Computed values

WC gives Cs₂K₂CdAsP (R3m) an electron effective mass of 0.30 m_e.